Crystal; Symmetry; Method; Volume [Å³ per atom]
ThPaSi2O8; I-4m2; r²SCAN; 13
Ca2LaAg; Cmcm; r²SCAN; 34
CaFe2Ga9; P6/mmm; r²SCAN; 17
Rb3AcPu2O9; C2; r²SCAN+U; 17
Fr2NaInSb2; Ibam; r²SCAN+rVV10; 40
Co2Te3O7(SeO3); Pnma; r²SCAN+U; 14
Na3Bi; P-3c1; r²SCAN+rVV10; 30
SrCa2Mg; P4mm; r²SCAN; 40
Mn(NH3)2F2; C2/m; r²SCAN+U+rVV10; 8
ScZr3Al2; Pnma; r²SCAN; 21
Fe5O3F7; C2; r²SCAN+U; 11
Ba4PdIn; P2_1/m; r²SCAN; 41
Ni2PtIn; I-4m2; r²SCAN; 14
Zr2TeS3; C2/m; r²SCAN+rVV10; 26
KLuFeS3; Cm; r²SCAN; 25
Au2Zn2Sn; I4/mmm; r²SCAN; 19
YAcBi2O6; R3; r²SCAN; 17
Mg3Rh2ZnIn3; P-62m; r²SCAN; 18
Sr3AgAl3Ge2; P-62m; r²SCAN; 24
KInZrF6; P-31c; r²SCAN; 19
Gd(SeO3)F; P-1; r²SCAN; 17
FeCoPt; Imm2; r²SCAN; 13
CsKSrI4; I4mm; r²SCAN+rVV10; 52
GaBi; Cmcm; r²SCAN+rVV10; 26
Li3GdI2Br4; C2; r²SCAN+rVV10; 28
HoFe5P3; Pnma; r²SCAN; 13
TlRhVCl6; P312; r²SCAN+U+rVV10; 26
YCuGa4; Cmcm; r²SCAN; 17
C26H14F4I2N6; P-1; r²SCAN+rVV10; 11
NaAgMn2Cl6; R3; r²SCAN+U; 23
Y2Ga3Al2; Cmcm; r²SCAN; 20
Ag2PbInF8; P-1; r²SCAN; 15